First-principles data

Mn6Al2GaSi3 in Immm / DFT (PBEsol) / excess enthalpy over a mechanical mixture of I4/mmm Mn2AlSi and I4/mmm Mn2GaSi -3.296 meV/atom / Poisson's ratio from the Hill-averaged bulk and shear moduli 0.306 / aggregate compressional wave velocity VP 6.708 km/s / isotropic aggregate VS 3.548 km/s / Debye temperature derived from elastic moduli 517.7 K